Calculations on ZrAgPdAl [F-43m] with LDA yield a mean density of states in a window of roughly ±0.2 eV centred on EF of 0.401 states/eV per atom and an average Fermi velocity of 4.776 10⁵ m/s.

Calculations on ZnN [F-43m] (on the lattice of CoN) with SCAN yield a mean density of states in a window of roughly ±0.2 eV centred on EF of 0.592 states/eV per atom and an average Fermi velocity of 5.599 10⁵ m/s.